Calculated properties

rock-salt RbBr (Fm-3m)
functional: PET-MAD, harmonic, on a structure that the potential relaxed and DFT didn't
TO phonon frequency at Γ: 87.3 cm-1
lab value: zone-centre TO phonon 88 cm⁻¹ (infrared reflectivity oscillator fit)

zinc blende silicon carbide
functional: PBE+D3
TO phonon frequency at Γ: 794 cm-1
lab value: zone-centre TO phonon 796.2 cm⁻¹ (cubic, 298 K, Raman scattering)

zero-dimensional perovskite tetracesium lead hexabromide (R-3c, rhombohedral)
functional: HSEsol
remark: the highest polar mode's
TO phonon frequency at Γ: 106 cm-1

C12A7 (Ca$_{12}$Al$_{14}$O$_{33}$) (I-4, tetragonal)
functional: r2SCAN
remark: the highest polar mode's
TO phonon frequency at Γ: 933 cm-1